With r²SCAN, we obtain for an O atom (bonded to 2 In and 1 Ga; 1.89 Å from the defect) at interstitial H (charge +1; as a hydroxyl; nearest metals In at 2.5 Å, In at 2.7 Å, In at 2.7 Å, In at 2.8 Å and In at 2.9 Å) in amorphous indium-gallium oxide (2:1 In:Ga) (remark: such values missed their lab check; a learned potential made the glass) a NQCC C_Q for ¹⁷O of 4.39 MHz and a η (EFG) of 0.53.
With HSE06 on r2SCAN geometries, we obtain for an O atom (bonded to 1 Ga and 3 Zn; 2.02 Å from the defect) at an O vacancy (charge +2; the missing O was bonded to 2 In and 2 Zn; nearest metals Zn at 1.8 Å, Zn at 2.0 Å, In at 2.4 Å, In at 2.4 Å and Ga at 3.1 Å) in amorphous In-Ga-Zn oxide (In:Ga:Zn = 5:1:3) (remark: such values missed their lab check; a learned potential made the glass; includes a lasting rearrangement of the glass) a NQCC C_Q for ¹⁷O of -2.86 MHz.
Calculations on an O atom (bonded to 1 In and 2 Ga; 3.71 Å from the defect) at interstitial H (charge +1; as a hydroxyl; nearest metals In at 2.5 Å, In at 2.6 Å, Ga at 2.9 Å, In at 3.2 Å and In at 3.5 Å) in underdense amorphous InGaZnO4 of density 5.53 g/cm³ with r²SCAN (remark: such values missed their lab check; a learned potential made the glass; the sign means little, as η is near 1) yield a NQCC C_Q for ¹⁷O of 5.12 MHz and a η (EFG) of 0.96.
With HSE06 on r2SCAN geometries, we obtain for an O atom (bonded to 2 In and 2 Zn; 2.60 Å from the defect) at two interstitial H from a split H2 (charge 0; as one H on metal and a hydroxyl; the metals nearest to either H are Zn at 1.7 Å, In at 2.1 Å, In at 2.6 Å, In at 2.8 Å and In at 2.9 Å) in amorphous In-Zn oxide (In:Zn = 2:1) (remark: such values missed their lab check; a learned potential made the glass) a NQCC C_Q for ¹⁷O of 1.19 MHz.